Calculated properties

PBEsol run on B3NP2 (P3m1) finished: lowest zone-centre optic mode frequency (negative when imaginary) = 199.2 cm-1
PBEsol run on Li2IrZn (F-43m, No. 216) finished: lowest zone-centre optic mode frequency (negative when imaginary) = 166.1 cm-1
MACE-MPA-0 (machine-learned potential) run on RuCoSi2 (P4/mmm, No. 123) finished: lowest zone-centre optic mode frequency (negative when imaginary) = 121.3 cm-1
SevenNet-0 (machine-learned potential) run on TaMoC2 (P4/mmm, No. 123) finished: lowest zone-centre optic mode frequency (negative when imaginary) = 35.57 cm-1